DFT results

At the PBE+D3(BJ) level, InGaSb2 (P3m1, no. 156) shows an E_form of -0.06 eV atom⁻¹.
At the PBEsol level, PbTa4C4Sn (P3m1, no. 156) shows an E_form of 0.20 eV atom⁻¹.
According to MS2, BaWO3 (Pm-3m) has an E_form of -2.49 eV atom⁻¹.
At the PBE level, ZrNbCu2 (Pmma, no. 51) shows an E_form of 0.04 eV atom⁻¹.
At the PET-OMat-S (machine-learned potential) level, GaAlNP (P3m1, no. 156) shows an E_form of -0.51 eV atom⁻¹.
According to rev-vdW-DF2, PtSnNb2Se8 (P3m1) has an E_form of -0.56 eV atom⁻¹.
At the PET-OMAD-S (machine-learned potential) level, Ga5P4As (I-4m2, no. 119) shows an E_form of -0.38 eV atom⁻¹.
At the SevenNet-l3i5 (machine-learned potential) level, MgMnTe2 (Cm, no. 8) shows an E_form of -0.52 eV atom⁻¹.
At the PBE+D3(BJ) level, BaCaLuAsO6 (P42/mmc) (remark: doubtful: it includes the strain energy of another functional's geometry) shows an E_form of -2.61 eV atom⁻¹.
According to PBE, MgSc6HfO12 (C2, no. 5) has an E_form of -3.30 eV atom⁻¹.
According to SevenNet-0 (machine-learned potential), Ba4HfZrNb2O12 (P4/mmm, no. 123) has an E_form of -3.06 eV atom⁻¹.
According to r2SCAN, Ga3Al2NP4 (R3m, no. 160) (remark: doubtful: it includes the strain energy of another functional's geometry) has an E_form of -0.52 eV atom⁻¹.
At the rSCAN level, Fe6CoPtNi2 (P4mm, no. 99) (remark: doubtful: it includes the strain energy of another functional's geometry) shows an E_form of -0.10 eV atom⁻¹.
At the PBEsol level, Ta2ZrN3 (P-6m2, no. 187) shows an E_form of -1.24 eV atom⁻¹.
In experiments on AgInTe2 (I-42d), the formation enthalpy is -123 kJ/mol, or -0.3187 eV/atom. According to PBE, AgInTe2 (P4/mmm) has an E_form of -0.15 eV atom⁻¹.
At the LDA level, In2Si2O7 (C2/m) (remark: doubtful: it includes the strain energy of another functional's geometry) shows an E_form of -2.59 eV atom⁻¹.
According to PBE+rVV10L, Pb6SeS2Te3 (P31m) has an E_form of -0.32 eV atom⁻¹.
According to PBEsol, GdNiAl3 (I4mm, no. 107) has an E_form of -0.55 eV atom⁻¹.
According to PBEsol, Zn2SnO4 (zinc orthostannate) (I-42d, no. 122) has an E_form of -1.48 eV atom⁻¹.
According to LDA, Mg2AuAg (Fm-3m, no. 225) has an E_form of -0.47 eV atom⁻¹.
At the PBE level, Sc2InN3 (Immm, no. 71) shows an E_form of -1.13 eV atom⁻¹.
According to r²SCAN+D3(BJ)-ATM, HfTi2VO8 (Pm) (remark: doubtful: it includes the strain energy of another functional's geometry) has an E_form of -3.24 eV atom⁻¹.
At the PBEsol level, Li4In2SbAs (P4/mmm, no. 123) shows an E_form of -0.35 eV atom⁻¹.
According to MACE-MPA-0 (machine-learned potential), AgCu2Al (R3m, no. 160) has an E_form of 0.03 eV atom⁻¹.